Calculated properties

[r2SCAN on r2SCAN+rVV10 geometries] 2H-stacked MoSe2 (P63/mmc) in which iodine substitutes for 1% of the selenium atoms (impurity density 3.2×10²⁰ cm⁻³), bulk layered crystal, periodic array of neutral dopants, at the undoped r2SCAN+rVV10 lattice, no spin-orbit coupling (remark: not checked against measurements; one dopant per cell can't show mixed charge states): free-electron count per dopant = 1